First-principles data

| compound | space group | case | functional | remark | result |
|---|---|---|---|---|---|
| cobalt nickel silicide CoNi3Si4 | Pm | biaxially strained by +3% in the (100) plane | GGA-PBEsol | - | longest Ni bond length in the first coordination shell 2.802 Å; εzz (z normal to the (100) plane) -2.651 % |
| Ti4CN | I-4m2 | biaxially strained by +0.5% in the (001) plane | rSCAN | - | density of states N(E) averaged over approximately EF ± 0.2 eV 0.494 states/eV per atom; strain energy 0.879 meV/atom; average in-plane normal stress (+ tensile, − compressive) 2.307 GPa |
| In2NAs | P-4m2 | - | SevenNet-l3i5 (machine-learned potential) | - | polycrystalline shear modulus in the Voigt-Reuss-Hill approximation 20.55 GPa; VRH-averaged elastic modulus E 56.45 GPa; elastic tensor component C11 102.3 GPa; elastic tensor component C12 53.57 GPa; elastic tensor component C13 65.30 GPa; elastic tensor component C33 97.81 GPa |
| Ag5CuSn2 | Pm | - | PET-OMat-S (machine-learned potential) | without LO-TO splitting | maximum zone-center phonon frequency (no LO-TO splitting) 147 1/cm |
| strontium zirconium lead oxide Sr2ZrPbO6 | Fm-3m | - | GGA-PBEsol | - | bulk modulus B0 146 GPa |
| strontium hafnium ruthenium oxide Sr2HfRuO6 | C2/m | - | LDA | - | density of states N(E) averaged over approximately EF ± 0.2 eV 0.325 states/eV per atom; spin polarization ratio near the Fermi energy -63.54 %; maximum spin magnetic moment on a single atom 0.994 μ_B |
| intermetallic MoCuAl | Imma | at p = 12 GPa | PET-OMat-S (machine-learned potential) | - | mean atomic volume 14 Å3/atom |
| zirconium tantalum niobium silicide ZrTaNbSi6 | P2 | - | PET-OMAD-S (machine-learned potential) | - | E_f -0.6 eV atom⁻¹ |
| Pb2SbVO6 | Pmm2 | [010] axis strained by +1%, remaining dimensions unchanged | SevenNet-0 (machine-learned potential) | - | strain energy 0.800 meV/atom; uniaxial tensile stress (negative in compression) 1.904 GPa |
| intermetallic LaZrAl8 | C2/m | - | r²SCAN | - | density of states N(E) averaged over approximately EF ± 0.2 eV 0.510 states/eV per atom |
| rock-salt LiCl | - | biaxially strained by +1% in the (110) plane | PET-OMAD-S (machine-learned potential) | - | strain energy 0.727 meV/atom; average in-plane normal stress (+ tensile, − compressive) 0.696 GPa |
| K2CuLaCl6 | Fm-3m | at 2 GPa | PET-MAD-S 1.6 (machine-learned potential) | - | mean atomic volume 27 Å3/atom |
| MoTaCSi | R3m | - | GGA-PBEsol | - | computed bandgap 0.0 eV |
| Li3OBr | Pm-3m | cell parameters taken from Li3OCl | LDA | - | min. optical phonon freq. at Γ (imag. as negative) 197.7 1/cm |
| B2 FeSi | - | - | AM05 | doubtful | density of states N(E) averaged over approximately EF ± 0.2 eV 0.225 states/eV per atom |
| MoW3S2Te6 | Pm | at p = 1 GPa | vdW-DF-cx | - | density of states N(E) averaged over approximately EF ± 0.4 eV 0.308 states/eV per atom |